Simulation summary

Formula & Space group & System & Method & Remark & Result \\
\hline
Ni4GeSi3 & R3, no. 146 & (0001) biaxial strain, ε = -3.6% & PBEsol & - & near-Fermi-level density of states (DOS, window half-width ≈ 0.2 eV) 0.476 states/eV per atom \\
rocksalt HfN & - & - & r2SCAN & - & near-Fermi-level density of states (DOS, window half-width ≈ 0.2 eV) 0.294 states/eV per atom; avg. Fermi velocity v_F 11.19 10⁵ m/s \\
TaWMoP3 & P3m1, no. 156 & - & LDA & doubtful: the k-mesh, or the interpolation on it, may be too coarse & near-Fermi-level density of states (DOS, window half-width ≈ 0.2 eV) 0.443 states/eV per atom \\
AuBiO2 & P4mm & - & PBE+U+D3 & doubtful & near-Fermi-level density of states (DOS, window half-width ≈ 0.2 eV) 0.159 states/eV per atom \\
hcp Cu & P63/mmc & +2.25% biaxial strain in the (10-10) plane, other dimensions held & LAK & - & near-Fermi-level density of states (DOS, window half-width ≈ 0.2 eV) 0.314 states/eV per atom; avg. Fermi velocity v_F 10.16 10⁵ m/s \\
Cr2P & I41/amd, no. 141 & cell parameters taken from Mo2P & revPBE & - & near-Fermi-level density of states (DOS, window half-width ≈ 0.2 eV) 0.726 states/eV per atom; spin polarization ratio near the Fermi energy 31.88 %; maximum site-projected spin moment 3.033 Bohr magnetons \\
Mo6PtAl & Pm-3, no. 200 & uniaxially strained by -1% along [001] & PBEsol & doubtful & near-Fermi-level density of states (DOS, window half-width ≈ 0.2 eV) 0.602 states/eV per atom \\
Ta2NbSi6 & C222, no. 21 & ε_biax = +2% in the (001) plane, all other strains zero & PBEsol & doubtful: the average over energy may be far from the value at the Fermi level itself, and can even change the other way & near-Fermi-level density of states (DOS, window half-width ≈ 0.2 eV) 0.363 states/eV per atom \\
rocksalt HgS & Fm-3m, no. 225 & - & PBE+D3(BJ) & - & near-Fermi-level density of states (DOS, window half-width ≈ 0.2 eV) 0.447 states/eV per atom; avg. Fermi velocity v_F 5.596 10⁵ m/s; ΔE (vs. P3221 phase) 113.1 meV/atom \\
La2RuAlO6 & R-3, no. 148 & uniaxially strained by -1.5% along [0001] & PBEsol & - & near-Fermi-level density of states (DOS, window half-width ≈ 0.2 eV) 0.445 states/eV per atom; spin polarization ratio near the Fermi energy -89.09 %; maximum site-projected spin moment 0.545 Bohr magnetons; ΔE vs. the undeformed cell 1.540 meV/atom; axial stress under uniaxial loading (tensile positive) -2.841 GPa \\
RuPt & P-6m2, no. 187 & - & LDA & - & near-Fermi-level density of states (DOS, window half-width ≈ 0.2 eV) 1.380 states/eV per atom; avg. Fermi velocity v_F 3.592 10⁵ m/s \\
GeSi2C2 & R3m, no. 160 & under 1.5 GPa pressure & LDA & - & near-Fermi-level density of states (DOS, window half-width ≈ 0.2 eV) 0.195 states/eV per atom \\
HfZrSn2Se8 & - & two-dimensional structure, +3% in-plane biaxial strain & PBEsol & doubtful & near-Fermi-level density of states (DOS, window half-width ≈ 0.2 eV) 0.197 states/eV per atom \\
ZrW3Si4 & Pmm2 & +1.5% shear strain between [001] and [010] & rSCAN & - & near-Fermi-level density of states (DOS, window half-width ≈ 0.2 eV) 0.383 states/eV per atom \\
MnFe3 & P-6m2 & - & LDA & - & near-Fermi-level density of states (DOS, window half-width ≈ 0.2 eV) 1.140 states/eV per atom; avg. Fermi velocity v_F 3.332 10⁵ m/s \\
rocksalt LaSe & Fm-3m, no. 225 & - & r2SCAN & - & near-Fermi-level density of states (DOS, window half-width ≈ 0.2 eV) 0.592 states/eV per atom; avg. Fermi velocity v_F 7.019 10⁵ m/s \\
Sn2STe & P4/mmm, no. 123 & cell parameters taken from Ge2STe & revTPSS & - & near-Fermi-level density of states (DOS, window half-width ≈ 0.2 eV) 0.191 states/eV per atom; avg. Fermi velocity v_F 5.683 10⁵ m/s \\
Pt2Al & P63/mmc, no. 194 & - & LDA & - & near-Fermi-level density of states (DOS, window half-width ≈ 0.2 eV) 0.337 states/eV per atom \\
VMoN2 & P-3m1, no. 164 & +3% strain along [0001], no Poisson relaxation & r2SCAN & - & near-Fermi-level density of states (DOS, window half-width ≈ 0.2 eV) 0.502 states/eV per atom; avg. Fermi velocity v_F 4.813 10⁵ m/s; ΔE vs. the undeformed cell 20.37 meV/atom; axial stress under uniaxial loading (tensile positive) 23.14 GPa \\
B11 ZrAg & P4/nmm, no. 129 & - & PBEsol & - & near-Fermi-level density of states (DOS, window half-width ≈ 0.2 eV) 0.554 states/eV per atom; avg. Fermi velocity v_F 5.028 10⁵ m/s \\
TiCoSi & P-62m, no. 189 & (0001) biaxial strain, ε = -4.5% & PBE & - & near-Fermi-level density of states (DOS, window half-width ≈ 0.2 eV) 0.552 states/eV per atom \\
Co2HfSi2 & I4/mmm & - & PBEsol & - & near-Fermi-level density of states (DOS, window half-width ≈ 0.2 eV) 0.492 states/eV per atom \\
CoNi3Ge2Si2 & Pm, no. 6 & ε_biax = +1.5% in the (001) plane, all other strains zero & PBEsol & - & near-Fermi-level density of states (DOS, window half-width ≈ 0.2 eV) 0.296 states/eV per atom; ΔE vs. the undeformed cell 6.911 meV/atom; half-trace of the in-plane stress tensor (compression negative) 5.742 GPa \\
RbBi2 & Fd-3m, no. 227 & - & revTPSS & doubtful: the k-mesh, or the interpolation on it, may be too coarse & near-Fermi-level density of states (DOS, window half-width ≈ 0.2 eV) 0.656 states/eV per atom \\